Calculated properties

ordered Hf$_{0.2}$Zr$_{0.4}$Ti$_{0.4}$N (Immm), neutral titanium-on-zirconium antisite defect, simulation box of 50 atoms by DFT (r2SCAN) → electronic density of states near the Fermi level (within about 0.4 eV) 0.411 states/eV per atom
infinite-layer CaCuO$_{2}$, scandium replacing copper, 1 out of 8 by r2SCAN+D3(BJ) → electronic density of states near the Fermi level (within about 0.4 eV) 0.152 states/eV per atom
Ag$_{12}$In$_{6}$Sn (R$\bar{3}$) by optB88-vdW → electronic density of states near the Fermi level (within about 0.4 eV) 0.323 states/eV per atom
Ba3Ga2Si2 (Immm), neutral Ar interstitial, 35-atom cell by DFT (r2SCAN) → electronic density of states near the Fermi level (within about 0.4 eV) 0.381 states/eV per atom
Fe$_{5}$Co$_{6}$Al (Immm) by hybrid DFT (HSE06) → electronic density of states near the Fermi level (within about 0.4 eV) 0.118 states/eV per atom, spin polarisation in the vicinity of the Fermi level 91.75 %, maximum spin magnetic moment on a single atom 3.253 μ_B
LuAuAl (P31m), Hf substituting for Lu, 1 in 9 by DFT (LDA) → electronic density of states near the Fermi level (within about 0.4 eV) 0.482 states/eV per atom
Sc3RhGa2 (P4/mmm), neutral Ga vacancy, 24-atom cell by hybrid DFT (HSE06) → electronic density of states near the Fermi level (within about 0.4 eV) 0.389 states/eV per atom
WCo$_{2}$Ni (I4/mmm) by DFT (r2SCAN) → electronic density of states near the Fermi level (within about 0.4 eV) 1.059 states/eV per atom, Voigt–Reuss–Hill shear modulus 134.5 GPa, polycrystalline Young's modulus (Hill) 350.1 GPa, C$_{11}$ 402.0 GPa, C$_{12}$ 238.5 GPa, C$_{13}$ 236.3 GPa
Ni$_{4}$CuIn (F$\bar{4}$3m) by HSEsol (remark: not the ground state; doubtful) → electronic density of states near the Fermi level (within about 0.4 eV) 0.612 states/eV per atom
CaLa2CBi (P4/mmm), neutral Bi-on-Ca antisite, 30-atom cell by DFT (r2SCAN) → electronic density of states near the Fermi level (within about 0.4 eV) 0.368 states/eV per atom
SnSb$_{3}$ (R$\bar{3}$m), aluminum replacing antimony, 1 out of 24 by DFT (PBEsol) → electronic density of states near the Fermi level (within about 0.4 eV) 0.439 states/eV per atom
Nb3N2 (R-3c), neutral N vacancy, 40-atom cell by OFR2 → electronic density of states near the Fermi level (within about 0.4 eV) 0.453 states/eV per atom